1. SiH2Cl2 adsorbed on Co/Si-terminated CoSi(100) precovered with 1.9 (Cp) per nm², 1.56 nm² cell: rev-vdW-DF2 shortest adsorbate-to-substrate Si–Co bond distance 2.19 angstrom, shortest adsorbate-to-substrate H–Co bond distance 1.53 angstrom, shortest adsorbate-to-substrate Cl–Co bond distance 2.38 angstrom, longest chlorine-silicon bond length in the adsorbate 2.30 angstrom, longest silicon-hydrogen bond length in the adsorbate 1.87 angstrom